First-principles data

| Crystal | Method | Remark | Ed (hopping, easiest direction) [eV] |
|---|---|---|---|
| single Co adatom on 1 ML pseudomorphic W/Ru(0001) | r2SCAN+rVV10 | not checked against measurements; functionals disagree on its spin; the added element's arrangement is assumed | 0.114 |
| single Ru adatom on Cu(111) with Pt in a quarter of its top layer | PBEsol | not checked against measurements; the added element's arrangement is assumed | 0.170 |